Computed values

formula, symmetry, case, theory, result
indium gallium zinc oxide (InGaZnO₄), P2/m, "complex formed by a Ga vacancy and an Al atom occupying a Ga lattice site, Ga and Zn ordered in rows, charge -2, spin 1/2, about Cs symmetry, nucleus: O with 1 Al at 1.91 Å and 3 In at 2.21 to 2.24 Å, 2.61 Å from the atom with the most spin", HSE06, ¹⁷O isotropic hyperfine coupling constant -5.43 MHz; A_dip(¹⁷O) (A∥ = A_iso + 2A_dip) -7.13 MHz; oxygen-17 quadrupole coupling constant (QCC) -0.99 MHz; electric field gradient asymmetry parameter 0.62; spin-up minus spin-down electron count in the atom's Voronoi cell 0.038 electrons; PAW-sphere s spin population of the atom 0.001 electrons
low quartz (SiO₂), -, "Sb atom occupying a Si lattice site, charge 0, spin 1/2, about C1 symmetry, nucleus: O with 2 Si at 1.62 to 1.63 Å, 3.32 Å from the atom with the most spin", DD-PBE0 on HSE06 geometries, ¹⁷O isotropic hyperfine coupling constant -11.1 MHz; A_dip(¹⁷O) (A∥ = A_iso + 2A_dip) -1.49 MHz; oxygen-17 quadrupole coupling constant (QCC) -5.41 MHz; spin-up minus spin-down electron count in the atom's Voronoi cell 0.022 electrons